DFT results

SevenNet-l3i5 (machine-learned potential) run on HfZrTi2Si8 (Pm) (remark: without LO-TO splitting) finished: top zone-centre optical mode = 393 1/cm
HSE run on CdIn6Eu2 (P-3m1, no. 164) finished: formation energy from the elements = -0.38 eV atom⁻¹
PET-OMAD-S (machine-learned potential) run on In4Al3As4Bi3 (R3m) finished: polycrystalline shear modulus in the Voigt-Reuss-Hill approximation = 17.22 GPa, Hill Young's modulus EH = 46.05 GPa, elastic stiffness coefficient c11 = 71.10 GPa, elastic stiffness coefficient c12 = 33.91 GPa, elastic stiffness coefficient c13 = 31.59 GPa, elastic stiffness coefficient c33 = 88.19 GPa
rev-vdW-DF2 run on GaB2N2As (Fmm2, no. 42) finished: formation energy from the elements = -0.33 eV atom⁻¹
PBEsol+DMFT run on RhLaBa2O6 (C2/m, no. 12) finished: largest long-lived d-shell local moment in the paramagnetic state = 1.427 μ_B, instantaneous d-shell moment (maximum over sites) = 1.908 μ_B
r²SCAN run on Hg2MgZnSe4 (Fmm2) finished: theoretical band gap Eg = 0.71 eV
r2SCAN+SOC run on Sn2Cu2AgAu2 (C2/m, no. 12) (remark: doubtful) finished: electronic density of states near the Fermi level (within about 0.2 eV) = 0.309 states/eV per atom
MS-B86bl run on Ga2NiFe4 (R-3m, no. 166), -1.5% equibiaxial strain in (0001) finished: net magnetic moment μ = 1.27 μB/atom
r²SCAN run on Fe13Ge3 (Pm-3m, no. 221), +3% [111] uniaxial strain, lateral dimensions fixed finished: net magnetic moment μ = 2.00 μB/atom
r²SCAN run on ZnFe3 (I4/mmm, no. 139) (remark: doubtful: it relaxed to a cell whose proportions differ from the given one's by over 8%) finished: cell volume per atom = 12.2 Å³/atom
GGA-PBEsol run on Zr2WRu3Si3 (Amm2), +1.5% biaxial strain in the (001) plane finished: cell volume per atom = 15.2 Å³/atom
LDA run on Al5Co4Ta (P4/mmm, no. 123), -0.5% equibiaxial strain in (001) finished: electronic density of states near the Fermi level (within about 0.2 eV) = 0.494 states/eV per atom
r²SCAN run on W4HfSi3C8 (P3m1, no. 156), +3% equibiaxial strain in (0001) finished: cell volume per atom = 12.7 Å³/atom
r²SCAN run on CuSrO6I (P-31c, no. 163) finished: electronic density of states near the Fermi level (within about 0.4 eV) = 0.551 states/eV per atom, configurational energy (P312 ordering taken as zero) = -0.214 meV/atom
MACE-MPA-0 (machine-learned potential) run on GaAu4Ca2Ge3 (P-4m2, no. 115) finished: cell volume per atom = 21.2 Å³/atom
vdW-DF2 run on Al4NiCoRu2 (I-4m2, no. 119) finished: cell volume per atom = 13.4 Å³/atom